First-principles data

Compound; Symmetry; Case; lab value; Method; Result
SnIBr2; C2/m; -; -; TASK; hole effective mass mh* harmonically averaged over directions 2.606 m_e
silver indium selenide; P4/mmm; -; -; PET-MAD-S 1.6 (machine-learned potential); energy relative to the ordered R-3m structure 97.57 meV atom⁻¹
Ga3Co4Ge; P4/mmm; under an applied pressure of 10 GPa; -; PBEsol; "unit-cell parameter a 2.798 angstrom; length of lattice vector c 11.29 angstrom; density 9.721 g/cm3; mean NN distance 2.418 angstrom; Ga-site bond distance averaged over the first neighbor shell 2.561 angstrom"
PdSBr; C2/m; -1.5% biaxial strain in the (001) plane; -; TASK; computed E_gap 0.9 eV
TlAuSe; Cmcm; -; -; BEEF-vdW; hole effective mass mh* harmonically averaged over directions 0.668 m_e
Zn4Si3GeO12; P-1; under an applied pressure of 10 GPa; -; HSE06; V/N 8 Å³ per atom
CuCo6Ti5; Immm; -; -; r²SCAN; "unit-cell parameter a 4.045 angstrom; length of lattice vector b 6.116 angstrom; length of lattice vector c 12.04 angstrom; density 7.318 g/cm3; mean NN distance 2.474 angstrom"
CaMg2Ir; Cmcm; +1% biaxial strain in the (001) plane; -; r²SCAN; V/N 22 Å³ per atom
alpha-cristobalite GeO2; P41212; -; GeO2 (rutile, P42/mnm): band gap = 4.68 eV; GLLB-SC; computed E_gap 6.3 eV
HfTiIr2Co2Ga2; P-4m2; on the lattice of HfMnIr2Co2Ga2; -; PBEsol+DMFT; "largest local d moment surviving at long times in the paramagnet 0.639 μ_B; largest instantaneous d-shell moment m_inst 1.534 μ_B; quasiparticle mass renormalization 1.993"
Pt5MnSb; P4/mmm; -; -; PBEsol; total magnetic moment per atom 0.6 μB per atom
Ta2Nb7; C2/m; at 4 GPa; -; PBEsol; density of states N(E) averaged over approximately EF ± 0.2 eV 1.378 states/eV per atom
PdNi2B; Cmcm; -1% biaxial strain in the (001) plane; -; MACE-MPA-0 (machine-learned potential); "ΔE vs. the undeformed cell 1.682 meV atom⁻¹; ⟨σ∥⟩ (tension positive) -2.546 GPa"
SrCsSb; P63/mmc; -; -; SCAN+rVV10; V/N 39 Å³ per atom
Ir2As3N; P21; -; -; SG4; V/N 15 Å³ per atom
InIrSr; Pnma; -; -; OFR2; V/N 23 Å³ per atom